Compound, System, Theory, Remark, Arrhenius Ea for molecular desorption at 250 °C [eV], "150 °C rate constant for desorption as the intact molecule, as log10(k/s⁻¹)", "250 °C rate constant for desorption as the intact molecule, as log10(k/s⁻¹)", "350 °C rate constant for desorption as the intact molecule, as log10(k/s⁻¹)"
amorphous SiO₂ with 4.1 OH/nm², "Mo(CO)6 adsorbed on a full inhibitor layer of 1,2,4-triazole (bound by triazole + OH* → C2H2N3* + H2O; 3.4 per nm²), 1.45 nm² cell", transition-state theory on optB88-vdW//r2SCAN+rVV10, not checked against measurements; one patch of a glass that a learned potential made; the slab has a lower form; with estimated vibrations, 0.63, 8.9, 10.3, 11.3